Compound; System; Method; Remark; Equilibrium coverage (200 °C, under 10 Pa of NH3) [per nm²]; Equilibrium coverage (300 °C, under 10 Pa of NH3) [per nm²]; Equilibrium coverage (400 °C, under 10 Pa of NH3) [per nm²]
NH3 adlayer on the Co/Si-terminated CoSi2(110) surface; cell cross-section 1.21 nm^2; harmonic free energies on optB88-vdW//rev-vdW-DF2; "not checked against measurements; rough, and ignores reactions"; 0.0; 0.0; 0.0